Compound, Space group, Method, Remark, Result
InMo₆Se₄S₄, P1, r2SCAN, -, minimum Mo–S interatomic distance 2.41 angstrom; minimum Mo–Se interatomic distance 2.53 angstrom; minimum In–S interatomic distance 2.59 angstrom
LaPtAs, P6₃/mmc, r2SCAN, -, λ at the reflectance dip 460 nm; dip reflectance 37 %
Zr2CrB6, P6/mmm, r2SCAN, -, rigidity modulus 216 GPa; modulus of elasticity in tension 493 GPa; transverse contraction ratio 0.14; ρ 5.75 g/cm3; inverse volume compressibility 229 GPa; universal anisotropy factor AU 0.14
Ru3Se8, R-3, r2SCAN, "metallic, and in good metals electrons carry most of the heat", Pugh ratio (K/G) 1.35; longitudinal elastic wave velocity (vl) 4.93 km s⁻¹; transverse sound velocity 3.01 km s⁻¹; average sound velocity 3.32 km s⁻¹; Debye temperature (ΘD) 366 K; theoretical minimum κL 0.83 W/m-K
TlScMo₂O₈, P3̄m1, r2SCAN, -, C11 93.3 GPa; C12 45.0 GPa; C13 19.2 GPa; C33 38.6 GPa; C44 14.9 GPa; C14 2.8 GPa
BaCaRh₂In₄, Amm2, r2SCAN, -, unscreened Drude plasma frequency ħω_p 3.95 eV; lowest principal unscreened plasma frequency 2.90 eV; lowest volume plasmon energy Ep 11.20 eV; −ε′/ε″ (633 nm) 0.11; solar absorptance of an opaque sample 42 %; daylight transmission at 10 nm thickness 32 %
Au4In2Sn, R-3m, r2SCAN, -, average volume per atom 22.1 Å³/atom
Ca3Mg4Au4, Immm, r2SCAN, -, average volume per atom 22.9 Å³/atom
Li₂ZrSe₂S, Immm, r2SCAN, -, magnitude of the Zr quadrupole coupling constant 14.3 MHz; highest zero-field quadrupole resonance frequency of the Zr nuclei 4.08 MHz; Vzz(Se) -4.02 ×10²¹ V/m²; electric field gradient asymmetry η at the selenium nucleus 0.21; Vzz(S) 3.19 ×10²¹ V/m²; electric field gradient asymmetry η at the sulfur nucleus 0.04
ScAg₃Au₁₂, P4/mmm, r2SCAN, -, avg. Bader vol. (Sc) 10.1 Å³; avg. Bader vol. (Ag) 15.3 Å³; avg. Bader vol. (Au) 18.8 Å³
YCrAl₅, P4/mmm, r2SCAN, -, Y 4d orbital occupancy per atom 2.6; mean energy of the filled yttrium 4d states measured from the Fermi level -2.53 eV; Cr 3d orbital occupancy per atom 5.3; mean energy of the filled chromium 3d states measured from the Fermi level -2.04 eV; Al 3p orbital occupancy per atom 2.0; mean energy of the filled aluminum 3p states measured from the Fermi level -3.12 eV
Zr₅Sn₃Te, P6₃/mcm, r2SCAN, -, free-carrier plasma frequency 2.25 eV; square root of the mean-square Fermi velocity 3.69 ×10⁵ m/s; electrical resistivity times electron MFP 38.3 ×10⁻¹⁶ Ω m²; smallest principal plasma frequency 1.94 eV; maximum Drude plasma frequency 2.77 eV; ρ0λ along the best axis 26.1 ×10⁻¹⁶ Ω m²